DFT results

## Sb4O2S2TeSe (Cm, monoclinic)
HSE06+D3(BJ) results
formation energy: -0.61 eV/atom

## Ca2NCl (P63/mmc, hexagonal)
MS2 results
calculated electronic band gap: 2.78 eV

## Mg2Cd3ZnTe6 (C222, orthorhombic)
MGGAC results
m_e*: 0.19 m₀

## Na4SrAs2 (R-3m, rhombohedral)
PBEsol results
harmonic mean of the directional hole effective masses: 0.557 m₀
Voigt–Reuss–Hill shear modulus: 17.21 GPa
E_VRH: 43.10 GPa
elastic stiffness coefficient c11: 58.45 GPa
elastic stiffness coefficient c12: 23.04 GPa

## IrN2 (P21/c, monoclinic), (010)-plane biaxial strain: -2.4%
optB88-vdW results
calculated min. direct gap: 1.228 eV

## TiRhCuSn (F-43m, cubic)
vdW-DF2 results
wavenumber of the lowest-lying optical phonon at the Brillouin zone centre (negative if imaginary): 93.29 cm⁻¹

## K2Li2SeTe (P4mm, tetragonal)
HSE06 results
lattice parameter a: 4.661 Å
cell length c: 7.509 Å
calculated density: 3.040 g/cc
average distance from each atom to its closest neighbor: 2.947 Å
mean bond length at the Se site for 4-fold coordination: 2.697 Å

## RbTlCuAuI4 (C2, monoclinic), +1% axial strain in the [100] direction
HSE06 results
remark: doubtful: the k-points may have missed a band edge, or a crossing of bands
calculated min. direct gap: 3.788 eV

## RuNiCuAl3 (Amm2)
r²SCAN results
formation energy: -0.39 eV/atom

## L12 CrPd3 (Pm-3m, cubic), -1.5% strain along [001], no Poisson relaxation
MS0 results
magnetization M: 0.00 μ_B/atom

## Au2Ag8InSb (C2/m, monoclinic)
vdW-DF-cx results
remark: doubtful
DOS within ~0.4 eV of E_F: 0.259 states/eV per atom

## GaN, +1.5% shear, axes [0001] and [1-100]
Tersoff (force field) results
E_strain: 0.657 meV per atom
shear stress τ: 1.240 GPa